Within HSE06 hybrid DFT, HfK2HF5 (Amm2, #38) (at 4 GPa) is found to have a longest F bond length in the first coordination shell of 2.547 Å and a dilatation ΔV/V of -6.084 %. C10H4F2O2S (Pnma, #62) (at 3 GPa) was studied in HSE06+D3, where its longest F bond length in the first coordination shell equals 1.349 Å and its dilatation ΔV/V equals -14.26 %. C23H6F10O2S2 (P-1, #2) (at 1 GPa) was studied in rVV10, where its longest F bond length in the first coordination shell equals 1.357 Å and its dilatation ΔV/V equals -5.553 %. Within r2SCAN+D3(BJ), tetrafluorobenzene (C6H2F4) (P21/c, #14) (at 2 GPa) is found to have a longest F bond length in the first coordination shell of 1.342 Å and a dilatation ΔV/V of -10.76 %.